First-principles data

RuFeSi [Cmcm], (100) surface, 7.6 Å film
functional: PBEsol
average nearest-neighbor distance: 2.349 Å
height difference between the highest and lowest nuclei in the film: 6.285 Å
minimum nearest-neighbour distance: 2.324 Å

PbB2O3F2 [#157]
functional: r2SCAN+rVV10
a: 4.511 Å
lattice parameter c: 4.626 Å
ρ_calc: 6.411 g/cm3
average nearest-neighbor distance: 1.582 Å
average interlayer spacing: 4.626 Å

RbSb2Se4 [P-1], (110) surface, 10.6 Å film
functional: PBEsol
ionization energy: 4.47 eV

CaAu2Zn5 [Immm]
functional: r2SCAN
E_f: -0.33 eV per atom

Li2NiO2, (0001) thin film, about 10 Å thick, with Ag for the outermost Li
functional: HSE12
maximum site-projected spin moment: 1.706 μB

CsVAsPS7 [#1]
functional: PBEsol+DMFT
calculated band gap E_g: 0.00 eV

LaRhGa4Si2 [#123]
functional: PBEsol+DMFT
largest persistent d-electron local moment in the paramagnet: 0.000 μB
largest instantaneous d-electron local moment: 1.137 μB
quasiparticle mass renormalisation: 1.008

Cd5Zn3S7Te [Cm], neutral S vacancy (site 5 of 5), 32-atom cell
functional: r2SCAN
calculated largest energy gap near the Fermi level: 1.336 eV
calculated E_LUMO − E_HOMO: 1.336 eV

CuNiSbS3 [P212121]
functional: HSE06
V/N: 19.6 A^3/atom

BaMgZn2Ga2 [#164], Li_Zn center, 1 in 18
functional: r2SCAN
density of states within about 0.4 eV of the Fermi energy: 0.418 states/eV per atom

Mn2Fe4Ga2C [#123], Pb_Ga center, 25% Pb
functional: PBEsol
density of states within about 0.4 eV of the Fermi energy: 0.772 states/eV per atom
spin polarisation in the vicinity of the Fermi level: -37.85 %
total spin moment m_s of the cell: 23.28 μB
maximum site-projected spin moment: 2.299 μB

Cr8Ru [I4/mmm], neutral Cr vacancy (14-fold site), 27-atom cell
functional: PBEsol
density of states within about 0.4 eV of the Fermi energy: 0.920 states/eV per atom

Rb2CaCl2I2 [#139]
functional: OFR2
calculated band gap E_g: 4.34 eV

MnRh6Cd3In2 [#65]
functional: r2SCAN
ρ_calc: 10.67 g/cm3
average nearest-neighbor distance: 2.734 Å
a: 4.486 Å
b: 13.50 Å
lattice parameter c: 6.371 Å
average bond length from In to its 8 closest atoms: 2.759 Å

FePdNi4 [C2/m], (110) surface, 12.8 Å film
functional: MACE-MPA-0 (machine-learned potential)
surface energy: 2.32 J/m²

Nb3Te5Se [#8]
functional: LDA
E_f: -0.53 eV per atom